Simulation summary

Formula; Case; Theory; Remark; ⁷¹Ga NMR quadrupolar coupling parameter C_Q [MHz]; Asymmetry ηQ of the quadrupole coupling tensor
InGaZnO4 in a low-density amorphous state at 5.53 g/cm³; "Ga atom (bonded to 4 O; 3.66 Å from the defect) (the lower in coupling of 2 such) at an O vacancy holding one H (charge +1; as H on metal; the missing O was bonded to 3 Ga and 1 Zn; nearest metals Ga at 2.1 Å, Zn at 2.2 Å, Ga at 2.4 Å, Ga at 2.5 Å and Ga at 3.1 Å)"; r2SCAN; "such values missed their lab check; a learned potential made the glass; the structure isn't a minimum in HSE06"; -27.3; 0.32